Calculated properties

Calculations on Cd3Y (#63) with DFT (r2SCAN) yield a magnetic moment of 0.00 μB/atom.

With DFT (r2SCAN), we obtain for Sn2Cu6Ra (#123) a V/N of 19.8 A^3/atom.

Calculations on Ca3Sn4Te7 (R-3m) with r2SCAN+rVV10 yield a V/N of 32.3 A^3/atom.

Calculations on CdAgYP2 (#156) with r2SCAN+rVV10 yield an εs of 25.3.